First-principles data

1. amorphous InGaZnO4, O atom (bonded to 1 In and 3 Zn at 1.97 to 2.13 Å), defect-free, quenched sample 5: LAK on r2SCAN geometries (remark: such values missed their lab check; a learned potential made the glass) C_Q (e²qQ/h) of ¹⁷O 0.86 MHz